Calculated properties

1. Ag3InF6 (R-3c): DFT-r2SCAN (remark: elastically unstable) second-order elastic constant C11 75.6 GPa, second-order elastic constant C12 50.2 GPa, second-order elastic constant C13 34.8 GPa, second-order elastic constant C33 44.1 GPa, second-order elastic constant C44 -4.2 GPa, second-order elastic constant C14 -0.4 GPa
2. Sc2Ti2N3 (C2/m): DFT-r2SCAN second-order elastic constant C46 2.8 GPa
3. CsB9H14 (cesium tetradecahydrononaborate) (P-1): DFT-r2SCAN second-order elastic constant C44 6.8 GPa, second-order elastic constant C55 2.5 GPa, second-order elastic constant C66 5.2 GPa, second-order elastic constant C14 0.3 GPa, second-order elastic constant C15 2.4 GPa, second-order elastic constant C16 0.3 GPa
4. Rb2Nb3O5Cl7 (C2/c): DFT-r2SCAN second-order elastic constant C44 22.7 GPa, second-order elastic constant C55 12.7 GPa, second-order elastic constant C66 12.4 GPa, second-order elastic constant C15 2.1 GPa, second-order elastic constant C25 -13.0 GPa, second-order elastic constant C35 -17.0 GPa
5. CaSc2Se4 (P2/m): r2SCAN+rVV10 second-order elastic constant C11 114 GPa, second-order elastic constant C12 27.4 GPa, second-order elastic constant C13 32.1 GPa, second-order elastic constant C22 112 GPa, second-order elastic constant C23 25.9 GPa, second-order elastic constant C33 79.1 GPa
6. Ni8Ga2Si (C2/m): DFT-r2SCAN second-order elastic constant C44 103 GPa, second-order elastic constant C55 33.9 GPa, second-order elastic constant C66 94.5 GPa, second-order elastic constant C15 -33.6 GPa, second-order elastic constant C25 -5.3 GPa, second-order elastic constant C35 35.6 GPa
7. Na4(AsO4)(OH) (Pnma): DFT-r2SCAN second-order elastic constant C44 33.4 GPa, second-order elastic constant C55 23.6 GPa, second-order elastic constant C66 33.4 GPa
8. Ba3SeF3 (R-3): r2SCAN+rVV10 second-order elastic constant C15 3.8 GPa